Computed values

| crystal | symmetry | case | measured | method | remark | energy of formation [eV per atom] |
|---|---|---|---|---|---|---|
| Ag2CuSn | Pm | - | - | MACE-MPA-0 (machine-learned potential) | - | 0.0 |
| α-Sr3P2O8 | R-3m | - | formation enthalpy = -980 kcal/mol (298 K) | GGA-PBE | doubtful: it includes the strain energy of another functional's geometry | -2.9 |
| TaWTe8 | P422 | - | - | r²SCAN | - | -0.1 |
| CdZnSnO4 | Pmc21 | - | - | GGA-PBE | - | -1.4 |
| LiSn2C4 | Amm2 | - | - | rev-vdW-DF2 | - | 0.7 |
| AlBNP | P3m1 | - | - | SevenNet-l3i5 (machine-learned potential) | doubtful: it includes the strain energy of another functional's geometry | -0.1 |
| NbSi4CGe4 | R3m | - | - | LDA | - | 0.4 |
| CsRb3F2Br2 | I4/mmm | - | - | SevenNet-0 (machine-learned potential) | - | -2.1 |
| ZnGeAl | P4mm | - | - | SevenNet-0 (machine-learned potential) | doubtful: it relaxed to a cell whose proportions differ from the given one's by over 8% | 0.1 |
| Zr4GeSi7 | C2 | - | - | LDA | doubtful: it includes the strain energy of another functional's geometry | -0.7 |
| HfWSi4 | Amm2 | - | - | r²SCAN | doubtful: it includes the strain energy of another functional's geometry | -0.2 |
| SnSiO4 | F-43m | - | - | r²SCAN | - | -2.2 |
| Pb2CoZnS4 | P4/mmm | - | - | LDA | doubtful: it includes the strain energy of another functional's geometry | -0.3 |
| HfWNb2N4 | P2/m | - | - | PET-OMat-S (machine-learned potential) | - | -0.9 |
| PbZrO3 | Pnma | - | - | SevenNet-l3i5 (machine-learned potential) | - | -2.4 |
| In5P2As3 | Imm2 | - | - | optB88-vdW | doubtful: it includes the strain energy of another functional's geometry | -0.2 |
| Nb2O5 | Pmmn | - | Nb2O5 (phase not stated): formation enthalpy = -1940 kJ/mol (298 K) | r2SCAN+rVV10 | doubtful: it includes the strain energy of another functional's geometry | -3.0 |
| Hg6SSe4Te | P3m1 | - | - | MACE-MPA-0 (machine-learned potential) | - | -0.2 |
| TaSiCSn | Pmm2 | - | - | r²SCAN | - | 0.5 |
| TiSi3O8 | I-42d | I-4 site ordering | - | r2SCAN+D3(BJ)-ATM | - | -3.0 |
| MgCdZn2O4 | Pmm2 | - | - | GGA-PBE | - | -1.5 |
| Sr2ZrNbO6 | P4/mmm | - | - | SevenNet-0 (machine-learned potential) | - | -3.0 |
| Ni3AgCuIn | P3m1 | - | - | GGA-PBEsol | - | 0.0 |
| NaLiAu2Ge2 | Imm2 | - | - | PET-OMat-S (machine-learned potential) | - | -0.3 |
| wurtzite InN | P63mc | - | formation enthalpy = -19.3 kJ/mol (wurtzite) | MACE-MPA-0 (machine-learned potential) | - | 0.0 |
| Gd2GaAlO6 | R3 | - | - | GGA-PBEsol | - | -2.9 |
| CuPt-ordered In2AsSb | R3m | - | - | LDA | - | -0.1 |
| GaHF2 | P4/mmm | - | - | GGA-PBE | - | -1.6 |
| La2In | P63/mmc | - | - | GGA-PBEsol | - | -0.4 |
| TaSbO5 | Pmmm | - | - | GGA-PBE | - | -1.8 |
| CaMg2Sb2 | P-3m1 | - | - | r²SCAN | doubtful: it includes the strain energy of another functional's geometry | -0.9 |
| Ba2CaFeO4 | Pmmm | - | - | GGA-PBEsol | - | -2.2 |